Simulation summary

Compound & Symmetry & Functional & Remark & ΔE_mix vs. P31m MgZn5Se4Te2 and P31m MgHg5Se4Te2 [meV atom⁻¹] \\
\hline
MgZnHg4Se4Te2 & Cm & WC & doubtful: it includes the strain energy of another functional's geometry & -1.791 \\